{"compound": "dissociation of adsorbed HCOOH to adsorbed HCO and OH on the Ru(0001) surface with CH2CHCHCH2 preadsorbed at a coverage of 2.0 nm⁻²", "system": "periodic surface cell of 1.02 square nanometres", "method": "harmonic transition-state theory on rev-vdW-DF2", "remark": "this method missed its lab check on clean surfaces' barriers; any barrier to entering the layer is left out", "common logarithm of the reaction probability per surface collision from the gas phase at 300 °C, layer blocking not included": -0.3}
{"compound": "beta-gallium sesquioxide", "system": "defect pair of a magnesium dopant on a gallium site and a sulfur dopant on an oxygen site (MgGa–SO), lowest-energy configuration for each charge state", "method": "HSE06 hybrid DFT", "remark": "not checked against measurements", "relaxation volume (charge state +3, electron reservoir at the VBM) [Å^3]": 17.6, "V_rel (q = +3, E_F = CBM) [Å^3]": 39.9, "gradient of formation energy against tensile biaxial strain, (001) plane, charge +3, p-type limit (E_F at VBM) [meV/%]": -116, "linear coefficient of E_f(ε) for uniaxial stress in the [100] direction, ε > 0 in tension, charge state +3, ε_F at the VBM [meV/%]": 22}
{"compound": "protolytic ligand exchange Ir(Me-amd)(CO)2 + HCl → IrCl(CO)2 + HMe-amd in the gas phase", "system": "HMe-amd: N,N'-dimethylacetamidine, Me-amd: N,N'-dimethylacetamidinate", "method": "ωB97M-V//ωB97X-D3(BJ)", "remark": "this method missed its lab check on activation energies; the saddle lies below the separated products", "enthalpy of the singlet transition state relative to the separated reactants at 298 K [kJ mol⁻¹]": -2.7}
{"compound": "Si3N4 on the polar planes of Al0.25Ga0.75N", "system": "Si atom (bonded to 4 N at 1.74 to 1.91 Å; 4.1 Å from the defect's centre; 2.2 Å into the amorphous Si3N4 from the interface at the metal face (0001) of Al0.25Ga0.75N) at a Ga dangling bond (backed by three N) (charge +1; 1.1 Å into the Al0.25Ga0.75N from the interface at the metal face (0001) of Al0.25Ga0.75N) in a stack", "method": "r2SCAN ΔSCF on HSE06 geometries", "remark": "atoms' shifts narrowly missed their lab check; one small model of the interface; the frozen core made Si's shifts 12% too large in test molecules", "change in the same atom's Si 2p binding energy on introducing the defect [eV]": 0.34}
{"compound": "tetragonal (P42/nmc) Hf0.5Zr0.5O2 with Al on 6.25% of the cation sites and H on 3.12% of the anion sites", "system": "stress-free, one quasi-random Hf15Zr15Al2O62H2 cell", "method": "r2SCAN+rVV10", "remark": "not checked against measurements; the tetragonal cell is distorted, and is tetragonal only on average; the cell is held, and may deform if free", "direction-averaged optical permittivity": 4.82}
{"compound": "rhombohedral lanthanum aluminium oxide", "space_group": "R-3c", "system": "copper dopant on an aluminum site (CuAl), charge +2, atom: Al with 6 O at 1.86 to 1.99 Å, 3.9 Å from the defect", "method": "PBEsol ΔSCF on r2SCAN geometries", "remark": "such values missed their lab check, which had only other elements; the ground state's spin is unsure; less sure, as charge may have moved towards the hole", "Al 2p core-level binding energy shift from the defect-free crystal [eV]": 0.19}
{"compound": "bare Ta(110)", "system": "ordered monolayer of the alcohol C8H18O (R-OH → RO* + ½ H2, R = octyl), 3.72 molecules per nm², 2 per cell", "method": "rev-vdW-DF2", "remark": "this kind of calculation missed its lab check", "monolayer thickness (top atom of the uncoated surface to top atom of the molecules, excluding H) [Å]": 8.6}
{"compound": "a-InGaO (In:Ga = 2:1)", "system": "metal with a share of the trapped electrons at an O vacancy holding one H (charge -1; with two electrons trapped on metals)", "method": "LAK on r2SCAN geometries", "remark": "such values missed their lab check, which had only other elements; a learned potential made the glass; most sites may ionize in a larger cell; some sites aren't minima in HSE06; some sites include a lasting rearrangement of the glass; most sites are probably less stable than at charge +1", "average magnitude of C_Q = e²qQ/h for ¹¹⁵In over the 13 sites with In–O coordination number 4 [MHz]": 232, "average magnitude of C_Q = e²qQ/h for ¹¹⁵In over the 4 sites with In–O coordination number 5 [MHz]": 279}